Calculated properties

formula  space group  case  theory  result
Sr2CaIrO6  P21/c  -  r²SCAN  D_calc 6.08 g cm⁻³; energy relative to the most stable decomposition products -42 meV atom⁻¹; E_coh per atom 5.34 eV atom⁻¹
CuAu-ordered GaAlAs2  P-4m2  -  r2SCAN+rVV10  D_calc 4.53 g cm⁻³; energy relative to the most stable decomposition products 4 meV atom⁻¹; E_coh per atom 3.74 eV atom⁻¹
Ho3GaO6  Cmc21  -  r²SCAN  D_calc 8.46 g cm⁻³; energy relative to the most stable decomposition products 0 meV atom⁻¹
Ca2PdZn2  Immm  -  r2SCAN+rVV10  D_calc 4.91 g cm⁻³; energy relative to the most stable decomposition products 22 meV atom⁻¹; E_coh per atom 2.91 eV atom⁻¹; DOS at EF 0.54 per eV per atom
Li2Sc2B2TeO10  P2_1/c  -  r²SCAN  D_calc 3.92 g cm⁻³; energy relative to the most stable decomposition products 39 meV atom⁻¹; E_coh per atom 5.79 eV atom⁻¹
Cu2SiTe2Se  Cmc2_1  -  r²SCAN  D_calc 5.62 g cm⁻³; energy relative to the most stable decomposition products 64 meV atom⁻¹; E_coh per atom 3.41 eV atom⁻¹
Ca4PtO6  R-3c  -  r²SCAN  D_calc 5.34 g cm⁻³; energy relative to the most stable decomposition products 5 meV atom⁻¹; E_coh per atom 5.40 eV atom⁻¹
Sr5As2P6  C2/m  -  r2SCAN+rVV10  D_calc 3.78 g cm⁻³; energy relative to the most stable decomposition products 14 meV atom⁻¹; E_coh per atom 3.92 eV atom⁻¹
YCuSb2  P4/nmm  -  r²SCAN  D_calc 7.19 g cm⁻³; energy relative to the most stable decomposition products 0 meV atom⁻¹; E_coh per atom 3.98 eV atom⁻¹; DOS at EF 0.30 per eV per atom
Sc3Rh4Zn  R-3m  -  r²SCAN  D_calc 8.13 g cm⁻³; energy relative to the most stable decomposition products 5 meV atom⁻¹; E_coh per atom 5.38 eV atom⁻¹; DOS at EF 0.27 per eV per atom
MgTiMo(PO4)3  R3c  -  r2SCAN+U  D_calc 3.35 g cm⁻³; energy relative to the most stable decomposition products 34 meV atom⁻¹
Zr4Ni4Ge7  I4/mmm  without spin polarization  r²SCAN  D_calc 8.00 g cm⁻³; E_coh per atom 5.20 eV atom⁻¹; DOS at EF 0.49 per eV per atom
HfTa3C2  P-3m1  -  r²SCAN  D_calc 14.37 g cm⁻³; energy relative to the most stable decomposition products 36 meV atom⁻¹; E_coh per atom 8.25 eV atom⁻¹; DOS at EF 0.37 per eV per atom
TbPd5Sb  P4/mmm  -  r²SCAN  D_calc 10.69 g cm⁻³; energy relative to the most stable decomposition products 3 meV atom⁻¹; DOS at EF 0.24 per eV per atom
Pt15Sc16RuO56  R-3m  -  r²SCAN  D_calc 8.04 g cm⁻³; energy relative to the most stable decomposition products 4 meV atom⁻¹; E_coh per atom 5.74 eV atom⁻¹
CsDyO2  P6_3/mmc  -  r²SCAN  D_calc 7.38 g cm⁻³; energy relative to the most stable decomposition products -36 meV atom⁻¹